PET-OMat-S (machine-learned potential) gives an intermetallic Ta2W(001) slab [I4/mmm] (14.6 Å film) a surface energy of 2.69 J/m².
r²SCAN predicts that an intermetallic Zr2PtGa2(100) slab [P4/mbm] (9.7 Å film) has a surface energy of 1.99 J/m².
GGA-PBEsol predicts that the (11-20) face of CeTi2O6 (cerium titanium oxide) [P-31m] (7.6 Å film) has a surface energy of 1.08 J/m².
r²SCAN gives an intermetallic In3Sn(111) slab [Pm-3m] (8.1 Å film) a surface energy of 0.31 J/m².